Compound	Space group	Case	Functional	Distance from the Bi atom to its nearest neighbour, S (charge +1) [Å]	Displacement of the Bi atom from the lattice site (charge +1) [Å]	Distance from the Bi atom to its nearest neighbour, S (charge 0) [Å]	Displacement of the Bi atom from the lattice site (charge 0) [Å]	Distance from the Bi atom to its nearest neighbour, S (charge -1) [Å]	Displacement of the Bi atom from the lattice site (charge -1) [Å]
zinc-blende ZnS	F$\bar{4}$3m, No. 216	bismuth replacing zinc	DD-RSH-CAM	2.58	0.15	2.62	0.76	2.65	0.94